At the hybrid DFT (HSE06) level, triclinic C5H4Br13Cu5N [P-1] shows a max. abs. magnetic moment per Cu atom (within atomic spheres) of 0.57 μ_B and a max. abs. magnetic moment per Br atom (within atomic spheres) of 0.16 μ_B.